Simulation summary

According to r2SCAN, Y3AsP2 [I4/mmm] has a 11 component of the elastic stiffness tensor in Voigt notation of 165 GPa, a 12 component of the elastic stiffness tensor in Voigt notation of 65.7 GPa, a 13 component of the elastic stiffness tensor in Voigt notation of 29.9 GPa, a 33 component of the elastic stiffness tensor in Voigt notation of 202 GPa, a 44 component of the elastic stiffness tensor in Voigt notation of 49.5 GPa and a 66 component of the elastic stiffness tensor in Voigt notation of 85.8 GPa. According to r2SCAN, tetragonal Ag4 Al4 Mg5 [I4/m] has a ΔH_f of -0.07 eV per atom. At the r2SCAN level, monoclinic Ac1 O6 Sb1 Sr2 [P21/c] shows a ΔH_f of -2.81 eV per atom. At the r2SCAN level, rhombohedral In1 La2 Y2 [R-3m] shows a ΔH_f of -0.22 eV per atom.